Calculated properties

[scalar-relativistic MP2] single gas-phase pair of neutral Si and Cs atoms, lowest state found, impact parameter b = 0, vs. Ecm (remark: not checked against measurements): closest-approach distance at 1 eV = 2.311 Å, closest-approach distance at 3 eV = 2.063 Å, closest-approach distance at 10 eV = 1.755 Å, closest-approach distance at 30 eV = 1.462 Å, closest-approach distance at 100 eV = 1.123 Å, closest-approach distance at 300 eV = 0.822 Å
[r²SCAN ΔSCF on r²SCAN+rVV10 geometries] hydroxylated m-HfO2(-111) with terminal and bridging OH coverages of 2.3 and 2.3 nm⁻², surface O atom (bonded to 2 H and Hf; donating an H bond to Cl; 0.2 Å above the adsorbate-free surface's top heavy atom) beside intact adsorbed BCl3, surface coverage 0.76 nm⁻² (remark: its lab check passed, but had no case like this; a bond of the surface opens): O 1s XPS peak position on a binding-energy scale zeroed at the adsorbate-free surface's vacuum level and calibrated with one measured line = 539.38 eV, XPS chemical shift of O 1s from the substrate component = 4.18 eV, ΔBE_initial(O 1s) vs. substrate peak = 2.16 eV, core-hole screening contribution to the O 1s BE shift relative to the substrate signal = 2.02 eV
[ωB97M-V//ωB97X-D3(BJ)] the gas-phase ion-pair formation e⁻ + AgCl(C2H4) → Ag(C2H4)⁺ + Cl⁻ + e⁻ (remark: not checked against measurements): minimum energy thermochemically required for the reaction at 0 K = 6.57 eV
[TASK] a Ge dangling bond (backed by three Si) near the interface of SiO2 on relaxed Si0.75Ge0.25(001), 0.6 Å into the Si0.75Ge0.25 from interface 2 (remark: one site in one model; one charge is only metastable; the same calculation in HSE06 failed its lab check on Si and SiC): thermodynamic charge-state transition energy (+1/0) from the valence band top of Si0.75Ge0.25 = -0.56 eV
[r²SCAN-D4//ωB97X-D3(BJ)] the gas-phase abstraction SiH2Cl2 + CH3 → SiHCl2 + CH4: H(products) − H(reactants) at 298 K = -55.7 kJ mol⁻¹
[PBEsol ΔSCF on r²SCAN+rVV10 geometries] bare (100)-oriented silicon surface with asymmetric dimers in a primitive (2×2) pattern, C atom (bonded to 2 H, O and C; C-O 1.50 Å, C-C 1.50 Å) of intact adsorbed Si(OEt)4, surface coverage 0.85 nm⁻² (remark: its lab check passed, but had no case like this; at best metastable, as a reacted form is lower; less sure, as electrons probably drifted into a level that the hole pulls down): C 1s XPS peak position on a binding-energy scale zeroed at the adsorbate-free surface's vacuum level and calibrated with one measured line = 291.83 eV
[LDA] a parallel bilayer of InSe sliding from AbbA BccB to AbbA CaaC stacking, at +1% biaxial strain, sites lettered from the bottom, anions in capitals (remark: the same calculation in r2SCAN+rVV10 missed its lab check): shear domain wall width (Frenkel-Kontorova model) = 3.14 nm
[r²SCAN+rVV10 on rev-vdW-DF2 geometries] adsorbate-free anatase TiO2(101), ordered monolayer of the sulfonic acid C8H18O3S (R-SO3H → RSO3* + H*, R = octyl, H* on a surface anion) (remark: not checked against measurements; a small difference, which magnifies errors): grafting energy per additional molecule between grafting densities of 2.58 and 3.45 nm⁻² (negative = favourable) = -2.2 eV, grafting energy per additional molecule between grafting densities of 3.45 and 5.17 nm⁻² (negative = favourable) = -1.5 eV
[r²SCAN + T-matrix and Boltzmann transport] zinc-blende BAs, boron-site chromium, charge-neutral, N↑ − N↓ = 3 (remark: this method missed its lab check; leaves out scattering by the defect's spin or reorientation; rough, as an atom is too loosely held to be harmonic): defect concentration giving ΔκL/κL,0 = −10% at 300 K = 2.7e+17 cm⁻³, defect concentration giving ΔκL/κL,0 = −50% at 300 K = 3.1e+18 cm⁻³
[RPBE//rev-vdW-DF2] the reaction Al(CH3)3(g) + 1/2 [NiCl2]2(g) → Ni(s) + Al(CH3)Cl2(g) + 2 CH3(g) (remark: this method missed its lab check, putting depositions too far uphill): E_elec(products) − E_elec(reactants) = 0.59 eV, Gibbs reaction energy at 200 °C, all gases at 1 bar each = -0.40 eV, Gibbs reaction energy at 300 °C, all gases at 1 bar each = -0.57 eV, Gibbs reaction energy at 400 °C, all gases at 1 bar each = -0.74 eV
[G0W0 from r²SCAN + r²SCAN relaxation energies] quartz (SiO2) (P3221), oxygen-site sulfur (remark: the host's gap may be too narrow; the carriers probably lie mostly on the host's atoms; not converged with the cell's size; not checked against measurements): transition level ε(0/+) measured from the VBM = 2.55 eV
[r2SCAN] W (Im-3m), uniaxial strain εzz, z ⊥ (110), εxx = εyy = εxy = 0: strain energy at 18% tensile strain = 580.6 meV/atom, strain energy at 21% tensile strain = 737.0 meV/atom